Simulation summary

Calculations on Mg5TiAl2 in C222, #21 with r2SCAN yield an average nearest-neighbor distance around Mg (CN = 12) of 3.041 Å.

With r2SCAN, we obtain for MgTaPt6 in Cmmm, #65 an average nearest-neighbor distance around Mg (CN = 12) of 2.802 Å.

Calculations on Mg2CdSc6In3 in C2/m with r2SCAN yield an average nearest-neighbor distance around Mg (CN = 12) of 3.166 Å and an average nearest-neighbor distance around Cd (CN = 12) of 3.163 Å.

Calculations on CaMgSc4In6 in C2/m, #12 with r2SCAN yield an average nearest-neighbor distance around Mg (CN = 12) of 3.199 Å and an average nearest-neighbor distance around Ca (CN = 12) of 3.229 Å.

With r2SCAN, we obtain for Sc8Li3Mg in Cm, #8 an average nearest-neighbor distance around Mg (CN = 12) of 3.182 Å and an average nearest-neighbor distance around Li (CN = 12) of 3.185 Å.